First-principles data

Calculations on A15 V3Pb (ε_[111] = -0.8%, uniaxial) with SCAN yield a density of states within about 0.2 eV of the Fermi level of 1.135 states/eV per atom.
Calculations on orthorhombic ordered Zr0.5Ti0.5WSi2 [#25] with LAK yield a density of states within about 0.2 eV of the Fermi level of 0.403 states/eV per atom.
Experiment gives Co (P63/mmc) a saturation moment per atom of 1.715 μB (extrapolated to 0 K). With GGA-PBEsol, we obtain for hcp Co a net moment of 1.57 μB per atom.
With PET-MAD-S 1.6 (machine-learned potential), we obtain for CuAu-ordered GaSb0.5As0.5 [#115] (sheared by +3.38% between the [110] and [001] axes) (remark: without LO-TO splitting) a top optical phonon of 248 cm⁻¹.